| Formula | Space group | System | Functional | Remark | Result |
|---|---|---|---|---|---|
| Ag3TlTiS4 | P-43m | - | PBEsol | - | calculated smallest direct gap 1.978 eV |
| Ti4Ir2Si3Ge | Cm | - | PET-OMat-S (machine-learned potential) | - | transverse speed of sound in a polycrystal 3.487 km/s; elastic Debye temperature 467.5 K |
| Lu2Co2O3Se2 | I4/mmm | - | r2SCAN | not the ground state | net magnetic moment 0.7 μB per atom |
| Al4CN2Se | I-42m | - | r2SCAN | doubtful | hole mass (harmonic mean over directions) 0.678 m_e |
| Hf5ZrSe3 | R3 | - | MS-B86bl | - | volume 21 Å³ per atom |
| AlBiTe | Pnma | - | PBEsol | doubtful | mean electron effective mass 0.14 electron masses |
| CO | Pnma | at 0.5 GPa | rev-vdW-DF2 | doubtful | hole mass (harmonic mean over directions) 4.429 m_e |
| CsCdZn3As3 | Pmm2 | - | mBJ | - | calculated smallest direct gap 0.781 eV |
| In2Ga5As5Sb2 | R3m | - | r2SCAN | - | calculated band gap 0.0 eV |
| MgYCu2 | P63/mmc | at 10 GPa | r2SCAN | - | lattice constant a 4.359 Å; lattice constant c 8.098 Å; density 5.991 g/cm³; mean distance to the nearest neighbour 2.646 Å; shortest distance from Mg to its first shell of neighbours 2.617 Å; longest distance from Mg to its first shell of neighbours 2.617 Å |
| Li2HfF6 | P-31m | at 6 GPa | r2SCAN | - | lowest optical phonon at the zone centre (negative if imaginary) 146.1 cm⁻¹; mean electronic relative permittivity 2.288; long-wavelength refractive index (mean over directions) 1.512; birefringence (extraordinary less ordinary index) 0.004 |
| CdAg5Zn2 | I4/mmm | - | r2SCAN | - | density 9.600 g/cm³; mean distance to the nearest neighbour 2.803 Å; lattice constant a 6.574 Å; lattice constant c 6.264 Å; mean distance from the Cd site to its 14 nearest neighbours 2.988 Å |